We ran r²SCAN on an O atom (bonded to 3 In and 1 Zn at 1.98 to 2.34 Å) in amorphous In-Zn oxide (In:Zn = 2:1) (defect-free, quenched sample 3) (remark: such values missed their lab check; a learned potential made the glass) and found that its ¹⁷O C_Q is -1.91 MHz and its electric field gradient asymmetry parameter is 0.80.
We ran HSE06 on r2SCAN geometries on an O atom (bonded to 3 Ga; 3.43 Å from the defect) at interstitial H (charge +1; as a hydroxyl; nearest metals Ga at 2.4 Å, Ga at 2.4 Å, Ga at 2.8 Å, Zn at 2.9 Å and Ga at 3.0 Å) in a-GaZnO (Ga:Zn = 5:1) (remark: such values missed their lab check; a learned potential made the glass) and found that its ¹⁷O C_Q is 6.43 MHz.
When an O atom (bonded to 1 In, 1 Ga and 2 Zn at 1.91 to 2.19 Å) in amorphous In-Ga-Zn oxide (In:Ga:Zn = 2:3:1) (defect-free, quenched sample 6) is calculated with r²SCAN (remark: such values missed their lab check; a learned potential made the glass), the ¹⁷O C_Q is 2.20 MHz and the electric field gradient asymmetry parameter is 0.74.
When an O atom (bonded to 3 In and 1 Zn; 3.17 Å from the defect) at an O vacancy holding one H (charge +1; as H on metal; the missing O was bonded to 3 In and 1 Zn; nearest metals In at 2.0 Å, Zn at 2.3 Å, In at 2.4 Å, In at 2.5 Å and Zn at 2.8 Å) in In-Ga-Zn oxide (amorphous, 2:1:3 metal atomic ratio) is calculated with LAK on r2SCAN geometries (remark: such values missed their lab check; a learned potential made the glass), the ¹⁷O C_Q is 2.45 MHz.